With rev-vdW-DF2, we obtain for the step Ta(CH$_{3}$)I$_{4}$* + H* → TaI$_{4}$* + CH$_{4}$* on Al$_{3}$Ta(110) with Al termination a stretched Ta-C bond length in the TS geometry (bond breaking) of 2.42 angstrom, a r(C···H) of the newly forming bond in the transition structure of 1.42 angstrom, an absolute value of the transition-state imaginary frequency, frozen slab of 781 1/cm, a net atomic Bader charges summed over the adsorbate in the transition state of -1.72 e and a ΔZPE‡ (forward) of 0.00 eV.
Calculations on Ta(CO)$_{4}$* → Ta(CO)$_{3}$* + CO* on TaN(10$\bar{1}$1) (ε phase, N-term.) with rev-vdW-DF2 yield a stretched Ta-C bond length in the TS geometry (bond breaking) of 2.67 angstrom, an absolute value of the transition-state imaginary frequency, frozen slab of 82 1/cm, a net atomic Bader charges summed over the adsorbate in the transition state of -1.68 e and a ΔZPE‡ (forward) of -0.03 eV.